Simulation summary

Crystal; System; Theory; Remark; Result
clean (-111)-oriented slab of monoclinic ZrO2; reaction Zr* + 4 HCOOH(g) → Zr vacancy holding 4 H + Zr(HCOO)4(g) at a top Zr atom (originally bonded to 6 O), 1.33 nm² cell; r2SCAN+rVV10; this method missed its lab check on which materials etch; overall reaction energy per atom removed -1.74 eV
gas-phase dissociative ionization e⁻ + TiCpBr → TiBr⁺ + Cp + 2 e⁻; -; PBE0-D3(BJ)//ωB97X-D3(BJ); not checked against measurements; thermochemical threshold energy at 0 K 11.58 eV
monoclinic (P21/c) HfO2 with uncompensated vacancies on 3.12% of the O sites; clamped to the polar phase's (001) plane at -2% biaxial strain, in its own lowest orientation, Hf32O62 cell; r2SCAN+rVV10; -; "volume per cation site 33.16 Å³; mean in-plane stress (positive if tensile) -9.7 GPa"
aluminium oxide; Al recoil, corundum structure, bonded to 6 O, 190-atom cell at 0 K, kicked along [1 -0.1 -0.9 0.02], 42° from pointing at a bonded neighbour, on a line that passes 0.5 Å from the Al atom 2.8 Å ahead, one trajectory after a recoil of 88.7 eV; r2SCAN molecular dynamics; -; "potential energy over the perfect crystal's (at 35.67 fs) 48.13 eV; potential energy over the perfect crystal's (at 53.36 fs) 60.99 eV; potential energy over the perfect crystal's (at 80.46 fs) 52.41 eV; potential energy over the perfect crystal's (at 120.91 fs) 42.32 eV; potential energy over the perfect crystal's (at 181.57 fs) 33.44 eV; potential energy over the perfect crystal's (at 272.38 fs) 27.85 eV"